Calculated properties

- 4H-SiC (P63mc), O on C's site next to a vacancy of C, on the hexagonal site of C and the quasi-cubic site of C, net spin 0 μB at charge +2 and 1 μB at charge +1: r2SCAN (remark: from an extrapolated curve; such barriers missed their lab check, and real ones can be far lower) classical thermal barrier for electron capture from the 1D configuration-coordinate model, starting charge state +2 0.64 eV